Q: What does HSE06 give for the hexagonal Au2InY (10-10) surface (#194) (12.2 Å film)?
A: The theoretical energy band gap is 0.00 eV.

Q: What does PBEsol give for tetragonal Co2Fe3Ni3 (#99) (remark: without LO-TO splitting)?
A: The maximum zone-center phonon frequency (no LO-TO splitting) is 319 cm-1.

Q: What does PBEsol give for the hexagonal AlNiTh (10-10) surface (#189) (12.0 Å film)?
A: The WF is 3.05 eV.

Task: estimate the PBEsol+DMFT result for HfTa5Mn6 (Cmmm).
Answer: theoretical energy band gap 0.00 eV

Task: estimate the rVV10 result for an atomically thin sheet of monoclinic OSbSe (#5) (3 layers) (remark: doubtful).
Answer: hole effective mass m_h* harmonically averaged over directions 0.393 m_e

Q: What does optB88-vdW give for a Mg-on-Zn substitution in tetragonal BiCoLa2Zn (#123) (1 in 6) (remark: doubtful: it includes the strain energy of another functional's geometry)?
A: The energy of substitution is 0.26 eV.

Task: estimate the PET-MAD-S 1.6 (machine-learned potential) result for orthorhombic BaSn2Te3 (#26).
Answer: E_form -0.85 eV atom⁻¹

Task: estimate the r2SCAN result for orthorhombic AgLaSi (#63).
Answer: mean atomic volume 23.7 Å3/atom

Q: What does r2SCAN give for orthorhombic GeMnNi (#63)?
A: The density of states within about 0.4 eV of the Fermi energy is 0.530 states/eV per atom, the degree of spin polarisation around E_F is -31.54 % and the max. atomic spin moment m_s is 3.843 μ_B.

Q: What does MS-B86bl give for a Ta-on-Al substitution (site 2 of 3) in orthorhombic Al6Fe (#63) (1 in 24)?
A: The density of states within about 0.4 eV of the Fermi energy is 0.348 states/eV per atom.

Q: What does MS-B86bl give for the (100) surface of BaNi3P2 (C2/m) (13.2 Å film)?
A: The density of states within about 0.2 eV of the Fermi energy is 0.696 states/eV per atom.

Q: What does PET-MAD-S 1.6 (machine-learned potential) give for cubic RhSc2Zn (#225) (remark: without LO-TO splitting)?
A: The maximum zone-center phonon frequency (no LO-TO splitting) is 249 cm-1.

Task: estimate the SevenNet-l3i5 (machine-learned potential) result for the tetragonal Ir5MgMo4 (110) surface (#123) (3.9 Å film).
Answer: surface formation energy 2.41 J m⁻²

Task: estimate the r2SCAN result for the orthorhombic Cu2GaLa2 (100) surface (#71) (6.4 Å film).
Answer: theoretical energy band gap 0.00 eV

Task: estimate the SOGGA result for an atomically thin sheet of trigonal PbSeTeZn (#156) (1 layer) (remark: doubtful: it includes the strain energy of another functional's geometry).
Answer: E_form -0.17 eV atom⁻¹

Task: estimate the HSE06 result for the (010) surface of orthorhombic Ni2B (dinickel boride) (#62) (9.6 Å film) (remark: doubtful: it includes the strain energy of another functional's geometry).
Answer: surface formation energy 2.26 J m⁻²